| Formula | Space group | System | Theory | Remark | Energy of substitution [eV] |
|---|---|---|---|---|---|
| ordered Si$_{2.25}$Ge$_{0.75}$N$_{4}$ | P1 | oxygen replacing nitrogen ($\mathrm{O_{N}}$) (site 3 of 16), 1/16 substitution | PBE | doubtful: it includes the strain energy of another functional's geometry | 0.77 |
| Al3AsSb2 | P3m1 | Ge substituting for Sb (site 3 of 4), 1 in 12 | PBE+D3(BJ) | doubtful: it includes the strain energy of another functional's geometry | 0.60 |
| Ir$_{7}$Pt | Cmmm | cobalt replacing platinum ($\mathrm{Co_{Pt}}$), 1/4 substitution | SevenNet-l3i5 (machine-learned potential) | - | -0.57 |
| MgCu2 | Fd-3m | Ni substituting for Cu, 1 in 16 | SevenNet-l3i5 (machine-learned potential) | - | -0.20 |
| ordered Mg$_{0.6}$Zn$_{0.4}$O | I4/mmm | indium replacing magnesium ($\mathrm{In_{Mg}}$) (site 1 of 2), 1/15 substitution | r2SCAN+rVV10 | - | 5.02 |
| ordered Sr$_{0.5}$Ca$_{0.5}$CAs$_{2}$ | Pmmm | sodium replacing strontium ($\mathrm{Na_{Sr}}$), 1/4 substitution | revPBE | doubtful: it includes the strain energy of another functional's geometry | 1.73 |
| alpha-quartz GeO$_{2}$ | P3$_{1}$21 | nitrogen replacing oxygen ($\mathrm{N_{O}}$), 1/18 substitution | SevenNet-l3i5 (machine-learned potential) | - | 4.56 |
| CsCdF3 | R-3m | point defect Sr_Cs, +3% biaxial strain in the (111) plane (indexed on the ordered cell), 1 in 8 | PBE | doubtful | -0.86 |
| GeSi$_{5}$C$_{5}$Sn | P3m1 | bismuth replacing silicon ($\mathrm{Bi_{Si}}$) (site 1 of 5), 1/20 substitution | LDA | doubtful: it includes the strain energy of another functional's geometry | 5.03 |
| Cu2ZnSnS4 | I-4 | Li substituting for Zn, 1 in 4 | MACE-MPA-0 (machine-learned potential) | - | -0.68 |
| ordered WS$_{1.75}$Se$_{0.25}$ | P3m1 | chlorine replacing sulfur ($\mathrm{Cl_{S}}$) (site 1 of 7), 1/28 substitution | MACE-MPA-0+D3(BJ) (machine-learned potential) | - | 0.59 |
| ordered Hg$_{0.75}$Zn$_{0.25}$Te | P-43m | iodine replacing tellurium ($\mathrm{I_{Te}}$), 1/16 substitution | LDA | doubtful: it includes the strain energy of another functional's geometry | 0.18 |
| ZrSnSSe$_{3}$ | P3m1 | phosphorus replacing sulfur ($\mathrm{P_{S}}$), 1/4 substitution | rev-vdW-DF2 | doubtful: it includes the strain energy of another functional's geometry | 2.34 |
| Pt$_{2}$Si | I4/mmm | arsenic replacing silicon ($\mathrm{As_{Si}}$), 1/8 substitution | PBEsol | - | 2.03 |
| GaB$_{2}$P$_{3}$ | I-4m2 | germanium replacing phosphorus ($\mathrm{Ge_{P}}$) (next to 2 B), 1/15 substitution | RPBE | doubtful: it includes the strain energy of another functional's geometry | 1.10 |
| Mg$_{2}$Cd | Cmcm | lead replacing magnesium ($\mathrm{Pb_{Mg}}$) (next to 6 Cd and 6 Mg), 1/24 substitution | PBE+D3(BJ) | doubtful: it includes the strain energy of another functional's geometry | 0.39 |